Calculations on tetragonal lanthanum iridium germanide LaIrGe₃ (0 0 1) [I4mm] (half a plane of Ge termination above La) with DFT (r2SCAN) yield a WF of 3.9 eV. Calculations on monoclinic Y₂Si₉B₃₆C (2 0 -1) [Cm] (half a plane of Y termination above Si) with DFT (r2SCAN) yield a WF of 4.0 eV. With DFT (r2SCAN), we obtain for tetragonal zirconium niobium carbide Zr₄NbC₄ (1 1 0) [I4/m] (half a plane of Nb termination above ZrC) a WF of 2.9 eV. Calculations on a random alloy of Cu₂HgSiSe₀.₄₁₇S₃.₅₈₃ [Pmn2₁] with hybrid DFT (HSE06) yield a calculated bowing parameter b of the energy gap of -0.02 eV.